| crystal | symmetry | method | result |
|---|---|---|---|
| Zr3FeGa3Ge2 (zirconium iron gallium germanide) | P-62m | DFT-r2SCAN | unsigned quadrupole coupling constant (QCC) of Ge 35.5 MHz; highest pure quadrupole resonance frequency of germanium 5.92 MHz |
| Mg-Zr-Ir-Zn compound MgZrIr4Zn2 | P4/mmm | DFT-r2SCAN | unsigned quadrupole coupling constant (QCC) of Zr 0.890 MHz; highest pure quadrupole resonance frequency of zirconium 0.267 MHz |
| Ca2Co(CN)2 | Ibam | DFT-r2SCAN | unsigned quadrupole coupling constant (QCC) of Co 66.3 MHz; highest pure quadrupole resonance frequency of cobalt 14.2 MHz; principal component of the electric field gradient at the carbon site -3.56 ×10²¹ V/m²; asymmetry parameter of the electric field gradient at C 0.74; principal component of the electric field gradient at the nitrogen site 2.27 ×10²¹ V/m²; asymmetry parameter of the electric field gradient at N 0.30 |
| Ca-Mg-Bi compound CaMgBi2 | I4/mmm | r2SCAN+rVV10 | unsigned quadrupole coupling constant (QCC) of Mg 0.514 MHz; highest pure quadrupole resonance frequency of magnesium 0.154 MHz |
| Pd-Zn-Al compound Pd8ZnAl2 | C2/m | DFT-r2SCAN | unsigned quadrupole coupling constant (QCC) of Al 3.86 MHz; highest pure quadrupole resonance frequency of aluminum 1.11 MHz |
| Sc4GeTe2S | P2/m | DFT-r2SCAN | unsigned quadrupole coupling constant (QCC) of S 1.35 MHz; highest pure quadrupole resonance frequency of sulfur 0.701 MHz |
| Co2MoSi | P4/mmm | DFT-r2SCAN | unsigned quadrupole coupling constant (QCC) of Mo 0.127 MHz; highest pure quadrupole resonance frequency of molybdenum 0.038 MHz; principal component of the electric field gradient at the silicon site -1.17 ×10²¹ V/m²; asymmetry parameter of the electric field gradient at Si 0.00 |
| KMnBi | P4/nmm | r2SCAN+rVV10 | unsigned quadrupole coupling constant (QCC) of Mn 8.45 MHz; highest pure quadrupole resonance frequency of manganese 2.54 MHz; principal component of the electric field gradient at the bismuth site 1.47 ×10²¹ V/m²; asymmetry parameter of the electric field gradient at Bi 0.00; unsigned quadrupole coupling constant (QCC) of Bi 15.0 MHz; highest pure quadrupole resonance frequency of bismuth 2.50 MHz |
| BiCuHfS4 (bismuth copper hafnium sulfide) | Imma | DFT-r2SCAN | unsigned quadrupole coupling constant (QCC) of Cu 6.31 MHz; highest pure quadrupole resonance frequency of copper 3.22 MHz; principal component of the electric field gradient at the hafnium site -9.51 ×10²¹ V/m²; asymmetry parameter of the electric field gradient at Hf 0.26; unsigned quadrupole coupling constant (QCC) of Hf 775 MHz; highest pure quadrupole resonance frequency of hafnium 165 MHz |
| CrNiPt | Imm2 | DFT-r2SCAN | unsigned quadrupole coupling constant (QCC) of Ni 4.91 MHz; highest pure quadrupole resonance frequency of nickel 2.74 MHz |
| Ca2MnAlO6 (calcium manganese aluminum oxide) | P21/c | r2SCAN+U | unsigned quadrupole coupling constant (QCC) of Mn 1.38 MHz; highest pure quadrupole resonance frequency of manganese 0.372 MHz; principal component of the electric field gradient at the aluminum site -0.06 ×10²¹ V/m²; asymmetry parameter of the electric field gradient at Al 0.93; unsigned quadrupole coupling constant (QCC) of Al 0.205 MHz; highest pure quadrupole resonance frequency of aluminum 0.055 MHz |
| CuRuF5 (copper ruthenium fluoride) | Imm2 | DFT-r2SCAN | unsigned quadrupole coupling constant (QCC) of Ru 125 MHz; highest pure quadrupole resonance frequency of ruthenium 35.8 MHz |